First-principles data

Formula, System, Functional, Remark, Energy per atom relative to the bulk metal [eV], "Average binding energy per atom of the supported cluster, free-atom reference (positive = bound) [eV]"
"a 2-atom Nb cluster on Si(111), with one CH3 on each top Si atom", "lowest form found, unreacted with the surface", r2SCAN+rVV10, this method missed its lab check; rests on an intact structure that is metastable against reacting with the surface, 4.67, 2.09